## Ca2Ru2Rh3B4 (space group Fmmm, no. 69)
DFT (r2SCAN) results
minimum Ru–B interatomic distance: 2.08 angstrom
minimum Rh–B interatomic distance: 2.19 angstrom
minimum Ca–B interatomic distance: 3.00 angstrom

## YNiPt2 (space group P4/mmm, no. 123)
DFT (r2SCAN) results
minimum Ni–Pt interatomic distance: 2.84 angstrom
minimum Y–Pt interatomic distance: 2.84 angstrom

## AcAuSi (space group P63/mmc, no. 194)
DFT (r2SCAN) results
minimum Au–Si interatomic distance: 2.57 angstrom
minimum Ac–Au interatomic distance: 3.39 angstrom

## Ca2Pd6As3 (space group P-62m)
DFT (r2SCAN) results
minimum Pd–As interatomic distance: 2.46 angstrom
minimum Ca–Pd interatomic distance: 2.99 angstrom

## TiNb5Pt2 (space group P-4m2)
DFT (r2SCAN) results
shortest Nb–Nb bond length: 2.57 angstrom
minimum Ti–Nb interatomic distance: 2.57 angstrom
minimum Nb–Pt interatomic distance: 2.84 angstrom

## CaMgMnCl6 (space group P42nm, no. 102)
r2SCAN+U results
minimum Mg–Cl interatomic distance: 2.51 angstrom
minimum Mn–Cl interatomic distance: 2.55 angstrom
minimum Ca–Cl interatomic distance: 2.71 angstrom

## C28H32N2O4S4 (space group P-1)
r2SCAN+rVV10 results
minimum C–H interatomic distance: 1.08 angstrom
shortest C–C bond length: 1.39 angstrom
minimum O–S interatomic distance: 1.44 angstrom
minimum C–N interatomic distance: 1.46 angstrom
minimum C–S interatomic distance: 1.75 angstrom

## potassium tetrabromogallate (KGaBr4) (space group R3c, no. 161)
r2SCAN+rVV10 results
minimum Ga–Br interatomic distance: 2.33 angstrom
minimum K–Br interatomic distance: 3.27 angstrom